Simulation summary

- zinc-blende GaSb (space group F-43m), gallium-site zinc: DD-RSH-CAM distance between Zn and its nearest neighbor Sb in the -1 charge state 2.62 Å, off-centre displacement of the Zn atom at charge -1 0.03 Å